Calculated properties

Task: estimate the r2SCAN+D4 result for rhombohedral In₃GaAlN₅ (R3m, #160).
Answer: harmonic mean of the directional hole effective masses 0.237 m₀